Calculated properties

Task: estimate the r2SCAN result for tetragonal Sr3Rh2 [P4/mbm, tetragonal].
Answer: total magnetic moment per atom 0.07 μB/atom

Q: What does r2SCAN+rVV10 give for rhombohedral Y5GaTe4 [R-3m, rhombohedral]?
A: The total magnetic moment per atom is 0.00 μB/atom.